DFT results

rhombohedral sodium iridium sulfide NaIrS2 (R-3m, #166) | PET-OMAD-S (machine-learned potential) | bulk modulus B0 76 GPa
tetragonal strontium hafnium antimonide SrHfSb (I4/mmm, #139) | HSE06 | cell volume per atom 29.4 A^3/atom
rhombohedral HgZn4SSe4 (R3m, #160) | CAM-B3LYP (remark: without LO-TO splitting) | ω_max(Γ) 322 1/cm
Ni6Cu2C (Fm-3m), on the lattice of Ni6Zn2C | HSEsol | DOS near EF (about ±0.2 eV) 0.323 states/eV per atom
orthorhombic intermetallic Ir3Zn (Pmmm, #47) | HISS | DOS near EF (about ±0.2 eV) 0.506 states/eV per atom | Fermi velocity averaged over the Fermi surface 5.395 10⁵ m/s
tetragonal ZrWGe2Si2 (P4mm, #99) | r²SCAN | ρph(300 K) in the ab plane 18.25 micro-ohm cm | ρph(300 K) along c 32.65 micro-ohm cm | electron-phonon coupling strength λ 0.458 | electron mean free path at 300 K 9.371 nm
trigonal CoSF (P3m1, #156) | HSE06 | theoretical band gap Eg 2.98 eV
orthorhombic intermetallic La2Pt4Zn3Ag (C222, #21) | r²SCAN | density 11.43 g/cm^3 | average nearest-neighbor distance ⟨dNN⟩ 2.688 Å | lattice parameter along the a axis 5.718 Å | b lattice parameter 12.17 Å | cell parameter along the c axis 5.691 Å | Zn–neighbour distance averaged over the 8 closest atoms 2.729 Å
In2TeS4 (C2/m), -2.25% biaxial strain in the (001) plane, other dimensions held | HSE06+D3 | lowest q = 0 optical phonon frequency ν_opt (minus sign if imaginary) -87.81 1/cm
monoclinic Se2S (C2, #5), under biaxial strain of +2.4% in the (010) plane | HSE06+D3(BJ) | theoretical band gap Eg 1.83 eV
monoclinic Al4O4I3Br (Cm, #8) | SevenNet-0+D3(BJ) (machine-learned potential) (remark: without LO-TO splitting) | ω_max(Γ) 662 1/cm
NiAs-type NbS (P63/mmc) | HSE06 | DOS near EF (about ±0.2 eV) 0.520 states/eV per atom | Fermi velocity averaged over the Fermi surface 6.741 10⁵ m/s